Calculated properties

Q: What does DFT (r2SCAN) give for zinc-blende TiC (F-43m)?
A: The calculated minimum direct band gap is 0.70 eV.

Q: What does DFT (r2SCAN) give for the rhombohedral Y2GeS(10-14) surface (R-3m)?
A: The surface energy γ is 0.8 J m⁻².

Task: estimate the DFT (r2SCAN) result for cubic CdAg4Sm (F-43m).
Answer: K_0 89 GPa

Q: What does hybrid DFT (HSE06) give for monoclinic Ta4InBi3O16 (P2)?
A: The magnetic moment per atom is 0.0 μB/atom.

Q: What does RPBE give for the tetragonal Ni2Mn(113) surface (P4/mmm)?
A: The carbon adsorption energy calculated with the RPBE functional is 2.28 eV.

Task: estimate the DFT (PBEsol) result for orthorhombic AgLaSi2 (Cmcm).
Answer: enthalpy of formation -0.6 eV/atom

Q: What does DFT (r2SCAN) give for ZrOs (Pm-3m)?
A: The calculated VBM–CBM gap is 0.0 eV.
Measurements on it find a band gap of 0 eV (a metal, no gap).

Q: What does DFT (r2SCAN) give for tetragonal MgAg2GeS4 (I-4)?
A: The calculated VBM–CBM gap is 1.7 eV.